Simulation summary

- mono-Br-terminated Si(100)-(2×1) (one Br bonded to each dimer atom), etch step (*Si)2(*SiBr)SiBr + HBr(g) → (*Si)(*SiBr)SiBr2 + *SiH (HBr breaking the Si-Si back bond), periodic surface cell, 1.18 nm² in area: r2SCAN+rVV10 (remark: not checked against measurements) adsorption energy before reaction (negative if bound) -0.21 eV, reaction energy from the separated reactants to the product, at the best site found 0.54 eV
- Si0.5Ge0.5(100) surface with OH on the Si atom and H on the Ge atom of every dimer, on alternating sides of the dimer row, etch step (*Ge)(*GeH)(*Si)Si(OH) + H2O(g) → (*Ge)(*Si)Si(OH)2 + *GeH2 (H2O breaking the Si-Ge dimer bond), reactant geometry at Si: r(Si–O) = 1.66, r(Si–Si) = 2.36, r(Si–Ge) = 2.40 and 2.46 Å, scissile bond 2.46 Å, A_cell = 1.22 nm²: rev-vdW-DF2//r2SCAN+rVV10 (remark: not checked against measurements; one random arrangement of the alloy) reactant adsorption energy (negative if bound) -0.63 eV, reaction energy from separated reactants to product -0.89 eV, reaction energy from separated reactants to product at the most favorable site found -0.95 eV
- amorphous-phase HfO2, θ(F) = 6.7 nm⁻², ligand transfer F* + Al(C2H5)3 → C2H5* + AlF(C2H5)2, which hands C2H5 to a top Hf atom (originally bonded to 5 F and 1 O), periodic surface cell, 1.19 nm² in area: ωB97M-V//r2SCAN+rVV10 (remark: not checked against measurements; one patch of a glass that a learned potential made; the surface is metastable, as it has a lower form) adsorption energy before reaction (negative if bound) -1.56 eV, energy of the separated products relative to the separated reactants 0.12 eV, reaction energy from the separated reactants to the adsorbed products, before desorption -1.84 eV, product desorption energy 1.96 eV
- hydroxylated α-cristobalite SiO2(101) with 4.9 single silanols per nm², reaction O-SiH2(NEt2)* + N2O → O-SiH(NEt2)(OH)* + N2 (oxidant's insertion; following O-H* + SiH2(NEt2)2 → O-SiH2(NEt2)* + HNEt2; the grafted Si is bonded to one O of the surface), slab model with a 1.63 nm² lateral cell: HSE06-D3(BJ)//r2SCAN+rVV10 (remark: not checked against measurements) adsorption energy before reaction (negative if bound) -0.23 eV, reaction energy with both reactants and products at infinite separation -4.10 eV, overall reaction energy at the best site found, separated reactants to separated products -4.33 eV, reaction energy from separated reactants to adsorbed products, before desorption -4.31 eV, desorption energy of the gaseous product 0.20 eV
- Ge(100)-(2×1), with one Cl on each dimer atom, etch step (*Ge)2(*GeCl)GeCl + HCl(g) → (*Ge)2GeCl2 + *GeHCl (HCl breaking the Ge-Ge dimer bond), 1.28 nm² cell: r2SCAN+rVV10 (remark: not checked against measurements) adsorption energy before reaction (negative if bound) -0.15 eV, reaction energy from the separated reactants to the product 0.10 eV